Compound, Space group, Case, Functional, Remark, Surface energy per unit area [J/m²]
(101) Mo2Ni surface, "I4/mcm, tetragonal", thickness t = 9.2 Å, EAM (force field), -, 2.25
(11-20) Rh2Co4Pt surface, "R3m, rhombohedral", thickness t = 3.9 Å, PET-OMat-S (machine-learned potential), -, 2.25
CoNi3Cu2, P3m1, "(11-20) surface, 6.2 Å film", HSE06, doubtful: it includes the strain energy of another functional's geometry, 1.49
(100) VPd surface, "P4/nmm, tetragonal", thickness t = 9.2 Å, PET-OMat-S (machine-learned potential), -, 1.91
SnS, P212121, "(001) surface, 13.9 Å film", SevenNet-0 (machine-learned potential), -, 0.13
(001) trirutile zinc tantalate surface, -, thickness t = 9.2 Å, PET-OMat-S (machine-learned potential), -, 1.51
AgCu5Zn4, P4/mmm, "(110) surface, 8.3 Å film", r2SCAN+rVV10, "doubtful: the cells may differ in a second way, such as a distortion that only some of them made, so their differences needn't come from the stated change", 1.53
(010) HfNb2Sn surface, "P21/m, monoclinic", thickness t = 7.2 Å, PET-OMAD-S (machine-learned potential), doubtful, 2.00
SrTiO3, R-3, "(11-20) surface, 5.4 Å film", rev-vdW-DF2, doubtful: it includes the strain energy of another functional's geometry, 0.75
(100) IrCo2 surface, "C2/m, monoclinic", thickness t = 8.9 Å, LDA, doubtful: it includes the strain energy of another functional's geometry, 3.78
(110) WMo2Co2 surface, "I4mm, tetragonal", thickness t = 4.4 Å, mBEEF, doubtful: it includes the strain energy of another functional's geometry, 2.73
FeNiZn2, P4/mmm, "(110) surface, 5.5 Å film", HSE06, doubtful: it includes the strain energy of another functional's geometry, 1.56
(110) Mn3FeNi2 surface, "P4/mmm, tetragonal", thickness t = 6.0 Å, MEAM (force field), -, 1.56
(100) ScTe4 surface, "P4/mcc, tetragonal", thickness t = 12.6 Å, r2SCAN+SOC, doubtful: it includes the strain energy of another functional's geometry, 0.16
(010) YPtAg surface, "Cmcm, orthorhombic", thickness t = 9.5 Å, rev-vdW-DF2, doubtful: it includes the strain energy of another functional's geometry, 1.69
NbRhAs2, Pnma, "(001) surface, 12.7 Å film", PBEsol, -, 2.13
(100) MnAgZn surface, "P4/nmm, tetragonal", thickness t = 4.2 Å, PET-OMat-S (machine-learned potential), -, 1.34
(100) V8Ni surface, "I4/mmm, tetragonal", thickness t = 13.0 Å, MEAM (force field), -, 2.59
(100) YNbSn surface, "P4/nmm, tetragonal", thickness t = 6.2 Å, r2SCAN+rVV10, -, 1.76
(11-20) SrNiGe2 surface, "R-3m, rhombohedral", thickness t = 6.0 Å, LDA, doubtful: it includes the strain energy of another functional's geometry, 1.17
(100) Mg8Bi surface, "I4/mmm, tetragonal", thickness t = 19.4 Å, HSE06, doubtful: it includes the strain energy of another functional's geometry, 0.71
(11-20) KLi2AcBi2 surface, "P-3m1, trigonal", thickness t = 4.9 Å, PBEsol, -, 0.51
(11-20) Ir2CoPt surface, "R3m, rhombohedral", thickness t = 6.7 Å, HISS, doubtful: it includes the strain energy of another functional's geometry, 2.63
(11-20) CaAg2Ga surface, "R-3m, rhombohedral", thickness t = 11.3 Å, HSE06, doubtful: it includes the strain energy of another functional's geometry, 0.91